{"compound": "Mn3TeO8", "space_group": "P1", "method": "r²SCAN+U", "hole effective mass at 20° from the c axis [m₀]": 1.2, "effective hole mass 17° away from the [11−1] direction [m₀]": 2.9}